r2SCAN+rVV10 gives 197Au Mössbauer spectroscopy of AuAgCs2Cl6 (Fm-3m) a gold quadrupole splitting Δ of 0.00 mm/s.

r²SCAN gives 197Au Mössbauer spectroscopy of AlGaAu (F-43m) a gold quadrupole splitting Δ of 0.00 mm/s.

r²SCAN predicts that 197Au Mössbauer spectroscopy of C15b Be5Au has a gold quadrupole splitting Δ of 0.00 mm/s.

r²SCAN predicts that the 197Au Mössbauer spectrum of Ag7Au (Fm-3m) has a gold quadrupole splitting Δ of 0.00 mm/s.